compound; space group; case; functional; remark; result
orthorhombic Mo3 Nb1 Ta4; Pmmm, No. 47; neutral niobium vacancy (VNb), 32-atom host supercell; r²SCAN; -; density of states within about 0.4 eV of the Fermi level 0.924 states/eV per atom
rhombohedral C1 Cr1 N3 Ti3; R3m, No. 160; substitutional tin on the titanium site (SnTi) (site 1 of 3), 8.33% Sn doping; WC; -; "density of states within about 0.4 eV of the Fermi level 0.337 states/eV per atom; spin polarisation near the Fermi level -4.85 %; net spin moment of the cell 8.558 μB; largest spin moment on one atom 2.183 μB"
BaLaAl2Ge2; P-3m1; neutral La vacancy, 54-atom cell; LAK; -; density of states within about 0.4 eV of the Fermi level 0.416 states/eV per atom
orthorhombic Al3 Ta5; Cmmm, No. 65; substitutional silicon on the aluminum site (SiAl) (next to 4 Al and 8 Ta), substitution level 1/12; HSE06; -; density of states within about 0.4 eV of the Fermi level 0.405 states/eV per atom
triclinic Co2 Ti5; P1̄, No. 2; substitutional tantalum on the titanium site (TaTi) (12-fold site), substitution level 1/20; r²SCAN; -; density of states within about 0.4 eV of the Fermi level 0.874 states/eV per atom
monoclinic Al4 As1 P1 Sb2; P2/m, No. 10; -; r²SCAN; -; "density of states within about 0.4 eV of the Fermi level 0.322 states/eV per atom; energy of mixing from Al2AsSb and Al2PSb in the R-3m structure 3.853 meV/atom"
rhombohedral ordered Sn₀.₅Ge₀.₁₂₅Si₀.₃₇₅; R3m, No. 160; -; r²SCAN; doubtful: the average over energy may be far from the value at the Fermi level itself, and can even change the other way; density of states within about 0.4 eV of the Fermi level 0.166 states/eV per atom
Hf6ZrNbN8; P3m1; C substituting for N (site 7 of 8), 4.17% C; vdW-DF-C09; -; density of states within about 0.4 eV of the Fermi level 0.264 states/eV per atom
trigonal Ag1 In2 Ni1 Pd1; P3m1, No. 156; substitutional zinc on the palladium site (ZnPd) (next to 6 Ag, 2 In and 3 Ni), substitution level 1/6; PBEsol; -; density of states within about 0.4 eV of the Fermi level 0.478 states/eV per atom
trigonal ordered Ta₀.₇₅Nb₀.₂₅Se₂; P3̄m1, No. 164; -; rVV10; -; "density of states within about 0.4 eV of the Fermi level 0.545 states/eV per atom; energy of mixing from TaSe2 and NbSe2 in the P-3m1 structure -1.739 meV/atom"
monoclinic O6 Ru1 Sr2 Zn1; C2/m, No. 12; substitutional aluminum on the zinc site (AlZn), substitution level 1/4; PBEsol; -; "density of states within about 0.4 eV of the Fermi level 0.350 states/eV per atom; spin polarisation near the Fermi level 63.83 %; net spin moment of the cell 8.987 μB; largest spin moment on one atom 1.203 μB"
CuAl2-type Ta2Ni; I4/mcm; -; BEEF-vdW; -; density of states within about 0.4 eV of the Fermi level 0.938 states/eV per atom
orthorhombic Hf1 Nb2 Sn2 Zr1; Fmm2, No. 42; -; r²SCAN; -; "density of states within about 0.4 eV of the Fermi level 0.552 states/eV per atom; shear modulus (Hill average) 45.31 GPa; Young's modulus (Hill average) 122.0 GPa; Poisson's ratio (Hill average) 0.347; longitudinal speed of sound in a polycrystal 4.606 km/s; transverse speed of sound in a polycrystal 2.231 km/s"
Ta2WMo2Si3; C2/c; Hf substituting for Ta, 1 in 8; PBEsol; -; density of states within about 0.4 eV of the Fermi level 0.503 states/eV per atom
tetragonal Ag1 Au12 Pt3; P4/mmm, No. 123; -; PBEsol; -; density of states within about 0.4 eV of the Fermi level 0.358 states/eV per atom
tetragonal Cu1 Ni4 P3 Y2; P4̄m2, No. 115; neutral yttrium vacancy (VY), 40-atom host supercell; HSE12s; -; density of states within about 0.4 eV of the Fermi level 0.334 states/eV per atom